First-principles data

## amorphous SiO<sub>2</sub> with 4.1 OH/nm², reaction O-H* + Ru(PhEt)(Et-chd) → O-Ru(PhEt)(Et-chd·H)* (Ru(PhEt)(Et-chd) = (1-ethyl-1,4-cyclohexadiene)(ethylbenzene)ruthenium) at a full inhibitor layer of bis(dimethylamino)dimethylsilane (bound by SiMe2(NMe2)2 + H* → SiC4H12N* + C2H7N; 2.1 per nm²), 1.45 nm² slab cell, gas phase at 10 Pa
transition-state theory on optB88-vdW//r2SCAN+rVV10 results
remark: not checked against measurements; a structure isn't fully relaxed; from a constrained structure, not a true saddle; includes a rearrangement of the surface; one patch of a glass that a learned potential made; the slab has a lower form; with estimated vibrations
log10 of the rate constant from the adsorbed state in s⁻¹ at 250 °C: -26.3

## amorphous Si<sub>3</sub>N<sub>4</sub> with 4.3 NH<sub>2</sub> and 4.3 NH per 100 Å² of surface, reaction Ru(tmm)(CO)3 → Ru(tmm)(CO)2* + CO (Ru(tmm)(CO)3 = tricarbonyl(trimethylenemethane)ruthenium) at a full inhibitor layer of benzenethiol (bound by PhSH + NH2* → C6H5S* + NH3; 3.4 per nm²), less one molecule per cell,, 1.16 nm² slab cell, gas phase at 10 Pa
transition-state theory on ωB97M-V//r2SCAN+rVV10 results
remark: not checked against measurements; an unconfirmed saddle; its edge-sharing tetrahedra may be unusually reactive; one patch of a glass that a learned potential made; the slab has a lower form; with estimated vibrations
log10 of the rate constant from the adsorbed state in s⁻¹ at 250 °C: -8.5

## amorphous Al<sub>2</sub>O<sub>3</sub> with 7.2 OH/nm², reaction O-H* + MoF6 → O-MoF5* + HF at a full inhibitor layer of butylphosphonic acid (bound by BuPO3H2 + OH* → PC4H10O3* + H2O; 5.4 per nm²), 1.11 nm² slab cell, gas phase at 10 Pa
transition-state theory on optB88-vdW//r2SCAN+rVV10 results
remark: not checked against measurements; from a constrained structure, not a true saddle; one patch of a glass that a learned potential made; the reference layer relaxed to a lower form; the slab has a lower form; with estimated vibrations
log10 of the rate constant from the adsorbed state in s⁻¹ at 400 °C: -29.6